DFT results

We ran r²SCAN on C substituting for N (site 3 of 4) in In₆N₄PAs (P3m1) (1 in 12) (remark: doubtful) and found that its total spin moment ms of the cell is 0.126 Bohr magnetons and its maximum local spin moment is 0.046 Bohr magnetons.
When a neutral W-site vacancy (next to 3 S and 3 Se) in ordered WS₀.₅Se₀.₅Te (P3m1) (24-atom cell) is calculated with TPSSh, the total spin moment ms of the cell is 0.001 Bohr magnetons and the maximum local spin moment is 0.031 Bohr magnetons.